With LAK on r2SCAN geometries, we obtain for a Ga atom (bonded to 5 O; 3.39 Å from the defect) at interstitial H (charge -1; as a hydroxyl; nearest metals Ga at 2.3 Å, Ga at 2.5 Å, Ga at 2.7 Å, Ga at 2.8 Å and Ga at 3.0 Å) in amorphous-phase Ga2O3 (remark: such values missed their lab check; a learned potential made the glass; metals trap two of the electrons; includes a lasting rearrangement of the glass) a ⁷¹Ga quadrupole coupling constant (C_Q) of 17.4 MHz.
Calculations on a Ga atom (bonded to 4 O; 3.02 Å from the defect) at an O vacancy (charge 0; the missing O was bonded to 3 Ga; nearest metals Ga at 1.5 Å, Ga at 1.5 Å, Ga at 2.4 Å, Ga at 3.0 Å and Ga at 3.0 Å) in amorphous ternary oxide containing indium and gallium in a mole ratio of 1 to 2 with DFT (r2SCAN) (remark: such values missed their lab check; a learned potential made the glass) yield a ⁷¹Ga quadrupole coupling constant (C_Q) of 21.6 MHz and an asymmetry parameter of the nuclear quadrupole interaction of 0.53.